Calculated properties

compound, space group, theory, formation energy [eV/atom]
PtNiGe2, Pmn21, PBEsol, -0.4